Simulation summary

Q: What does r2SCAN give for Cu6TaNbSe8 in F-43m?
A: The shear modulus μ is 25 GPa and the elastic modulus (E) is 61 GPa.

Q: What does r2SCAN give for Pd4Ag5 in I4/mmm?
A: The shear modulus μ is 44 GPa and the elastic modulus (E) is 118 GPa.

Q: What does r2SCAN give for Na3AgS2 in Ibam?
A: The shear modulus μ is 15 GPa and the elastic modulus (E) is 39 GPa.

Task: estimate the r2SCAN result for delta-NiIn in Pm-3m.
Answer: shear modulus μ 46 GPa and elastic modulus (E) 124 GPa

Task: estimate the r2SCAN result for La8MgAl7O24 in Pm-3m.
Answer: shear modulus μ 111 GPa and elastic modulus (E) 282 GPa

Q: What does r²SCAN+rVV10 give for AgAlSeS in Cc?
A: The shear modulus μ is 18 GPa and the elastic modulus (E) is 48 GPa.

Q: What does r2SCAN give for KMg2Cd2As3 in R-3m?
A: The shear modulus μ is 26 GPa and the elastic modulus (E) is 63 GPa.

Task: estimate the r2SCAN result for PdSnSe in P213.
Answer: shear modulus μ 43 GPa and elastic modulus (E) 111 GPa

Task: estimate the r2SCAN result for TaNb5C6 in C2/m.
Answer: shear modulus μ 217 GPa and elastic modulus (E) 530 GPa

Task: estimate the r²SCAN+rVV10 result for CrTeBr in Pmmn.
Answer: shear modulus μ 20 GPa and elastic modulus (E) 49 GPa

Task: estimate the r2SCAN result for HfNb2B4 in Immm.
Answer: shear modulus μ 225 GPa and elastic modulus (E) 529 GPa

Task: estimate the r²SCAN+U+rVV10 result for Li4Fe3GaO8 in R-3m.
Answer: shear modulus μ 84 GPa and elastic modulus (E) 209 GPa

Q: What does r2SCAN give for FePd9Ga2 in P4/mmm?
A: The shear modulus μ is 48 GPa and the elastic modulus (E) is 131 GPa.

Q: What does r²SCAN+rVV10 give for Sr3IrO6 in P21/c?
A: The shear modulus μ is 49 GPa and the elastic modulus (E) is 129 GPa.

Task: estimate the PBEsol result for Sc2BiSe in R-3m.
Answer: shear modulus μ 42 GPa and elastic modulus (E) 107 GPa

Task: estimate the r2SCAN result for Hf5ZrOs4 in P4/mmm.
Answer: shear modulus μ 104 GPa and elastic modulus (E) 262 GPa